Computed values

Crystal	Case	Theory	Hf–I separation for the bond that undergoes scission in the reaction [angstrom]	Hf-I Mayer bond order (bond broken by the reaction)	H–P separation for the bond that undergoes scission in the reaction [angstrom]	H-P Mayer bond order (bond broken by the reaction)	Distance between the Hf and P atoms that become bonded in the reaction [angstrom]	Hafnium-phosphorus bond order from Mayer analysis for the bond that the reaction forms
gas-phase adduct of HfI4 with PH3 preceding protonolysis to Hf(PH2)I3 and HI	singlet state	ωB97X-D3(BJ)	2.68	1.12	1.41	0.95	2.74	0.51